Simulation summary

Ca3IrSi3 (space group Imm2, no. 44) / r2SCAN / density: 4.12 g/cm³ / energy above competing phases: 74 meV/atom / cohesive energy: 4.58 eV/atom / states at Fermi level: 0.47 per eV per atom